formula; symmetry; method; volume-normalized absorption cross section of a small nanosphere in water (400–700 nm) [μm²/μm³]; volume-normalized absorption cross section of a small nanosphere in water (700–1350 nm) [μm²/μm³]
Ni3RuGa4; P4/mmm; DFT-r2SCAN; 20; 6.9
hexagonal ZnAu3Cu3; P6_3/m, hexagonal; DFT-r2SCAN; 24; 1.8
tetragonal Ag8Se; I4/mmm, tetragonal; DFT-r2SCAN; 24; 5.0
hexagonal Fr3P; P6_3/mmc, hexagonal; r2SCAN+rVV10; 15; 6.2